First-principles data

An O atom (in C2F3O2; bonded to C) of reacted CF3COOH (split into C2F3O2 (on Si) and H (on N)) on amorphous Si3N4 slab terminated by NH2 (4.3 nm⁻²) and NH (4.3 nm⁻²) (adsorbate coverage of 0.86 per nm²) was studied in r2SCAN on r2SCAN+rVV10 geometries (remark: one small patch, and a learned potential made the glass; the surface is metastable, as it has a lower form; other products may be lower), where its Bader atomic charge q(O) in the electronic ground state equals -1.17 e.
AlCl3 adsorbed on bare α-Al2O3(1-102) (coverage 0.82 per nm², intact) was studied in r2SCAN+rVV10, where its d_min(Cl_ads-Al_surf) equals 2.37 Å, its d_min(Al_ads-O_surf) equals 1.84 Å and its maximum adsorption-induced Al–Cl bond length change equals 0.218 Å.
Within r2SCAN, an O atom (bonded to 3 Ga at 1.85 to 1.97 Å) in non-crystalline Ga2O3 (undefected host, quenched structure no. 4) (remark: such values missed their lab check; a learned potential made the glass) is found to have a C_Q(¹⁷O) of 4.31 MHz and a quadrupole asymmetry parameter η of 0.15.
Within LDA, a parallel bilayer of HfS2 on GaS midway between AbbA BcA and AbbA CaB stacking (bottom-up stacking notation, uppercase anions, strained into a commensurate 1×1 cell) (remark: not checked against measurements) is found to have an E − E(AbbA BcA) of 21.19 meV per unit cell, a vertical separation between the closest atomic planes of neighboring layers of 3.049 Å and a Δφ (electrostatic potential in vacuum, above minus below) of -51.1 mV.
F on S's site in free-standing monolayer 1T-PtS2 was studied in dielectric-dependent range-separated hybrid r2SCAN (remark: such values missed their lab check), where its (+1/0) level relative to the valence band maximum equals 1.42 eV, its (+1/0) level's depth below the conduction band minimum equals 1.74 eV, its (+1/0) transition level referenced to vacuum equals -5.84 eV, its (0/-1) level relative to the valence band maximum equals 2.53 eV, its (0/-1) level's depth below the conduction band minimum equals 0.63 eV and its (0/-1) transition level referenced to vacuum equals -4.74 eV.
Within r2SCAN+rVV10//rev-vdW-DF2, the dissociation of adsorbed CHC into adsorbed C2 and H on W(110) (remark: the same calculation in rev-vdW-DF2 missed its lab check) is found to have an E_TS − E_IS, with the adsorbed reactant as initial state of 1.04 eV.
Within ωB97X-D3(BJ), the TS for the homogeneous vapor-phase exchange of ligands that converts AlCl3 and SiH(CH3)3 into AlHCl2 and SiCl(CH3)3 (singlet PES) is found to have a r_Al–Cl (breaking bond) of 2.18 Å, a Mayer bond order for the Al-Cl bond being cleaved of 0.82, a r_Si–H (breaking bond) of 1.79 Å, a Mayer bond order for the Si-H bond being cleaved of 0.39, an incipient Al–H bond distance of 1.62 Å and a Mayer bond order of the developing aluminum–hydrogen bond of 0.54.
Within HSE06, polar orthorhombic (Pca21) HfO2 with Ta on 3.12% of the cation sites and N on 1.56% of the anion sites (stress-free, one quasi-random Hf31TaO63N cell, single domain, axis 1 the long one and 3 along the polarization as counted from fluorite) (remark: not checked against measurements) is found to have a piezoelectric modulus d33 of -1.5 pm/V, a piezoelectric modulus d31 of -4.3 pm/V, a piezoelectric modulus d32 of -1.6 pm/V, a piezoelectric modulus d15 of -3.7 pm/V, a piezoelectric modulus d24 of 5.7 pm/V and a film piezoelectric modulus d33,f under substrate clamping, along c of -3.05 pm/V.